Computed values

According to DFT-HSE06, Ta4NbWC3 [P3m1] has a volume of 14 Å³ per atom. At the DFT-PBEsol level, Ti4RuPd [P4/mmm, no. 123] (ε_biax = -3% in the (001) plane) shows a volume of 15 Å³ per atom. At the PET-MAD-S 1.6 (machine-learned potential) level, ordered BaSe0.25Te0.75 [Pmmm, no. 47] (external pressure of 3 GPa) shows a volume of 39 Å³ per atom. At the GFN1-xTB (tight binding) level, ordered InAs0.8Sb0.2 [I-4m2, no. 119] (+0.8% [001] uniaxial strain) shows a volume of 29 Å³ per atom. According to DFT-PBEsol, Fr2CsK3I6 [C2/m, no. 12] has a volume of 50 Å³ per atom. According to DFT-PBEsol, pyrite-type MgSe2 has a volume of 22 Å³ per atom. At the HSEsol level, ordered Zr0.5Ti1.5C [Pm, no. 6] shows a volume of 14 Å³ per atom. According to MS-PBEl, BaHfBi2 [R-3m, no. 166] (ε_biax = -2% in the (0001) plane) has a volume of 33 Å³ per atom. At the DFT-PBEsol level, Pb4Cd2S3Se3 [C2/m, no. 12] shows a volume of 25 Å³ per atom. At the DFT-HSE06 level, RbLiZnF6 [P312] (-1.5% uniaxial strain along [0001]) shows a volume of 16 Å³ per atom. At the PET-OMat-S (machine-learned potential) level, Ba2AlNi3Ge4 [C222, no. 21] shows a volume of 21 Å³ per atom. At the DFT-PBEsol level, ordered Ga0.75Al0.25N [Amm2, no. 38] shows a volume of 11 Å³ per atom. At the B3LYP+SOC level, CaN6 [Fddd, no. 70] shows a volume of 14 Å³ per atom. At the DFT-HSE06 level, MgLa2SnO6 [R-3, no. 148] (+2.4% [0001] uniaxial strain) shows a volume of 13 Å³ per atom. According to optPBE-vdW, Ir2NiPt2 [R-3m, no. 166] has a volume of 15 Å³ per atom. According to PET-OMAD-S (machine-learned potential), Al2NP [P-4m2, no. 115] (-0.8% [100] uniaxial strain) has a volume of 15 Å³ per atom. According to MACE-MPA-0 (machine-learned potential), Mg2RuIn [P63/mmc, no. 194] has a volume of 20 Å³ per atom. At the MACE-MPA-0 (machine-learned potential) level, Mg3Cd3Se2Te4 [P3m1, no. 156] shows a volume of 33 Å³ per atom. At the DFT-r2SCAN level, BaMnSn [P4/nmm, no. 129] shows a volume of 31 Å³ per atom. At the DFT-HSE06 level, NaCrTiS4 [Cm, no. 8] shows a volume of 20 Å³ per atom. According to DFT (LDA), Ta2WVC4 [Pmm2, no. 25] has a volume of 10 Å³ per atom. At the DFT-PBEsol level, InAl3N3Sb [Pm, no. 6] shows a volume of 16 Å³ per atom. At the PET-MAD-S 1.6 (machine-learned potential) level, GeSe2 [I-42d, no. 122] (ε_biax = +1.5% in the (110) plane) shows a volume of 28 Å³ per atom. According to r²SCAN+D3(BJ)-ATM, Pt2CuGa [Fmmm, no. 69] has a volume of 14 Å³ per atom.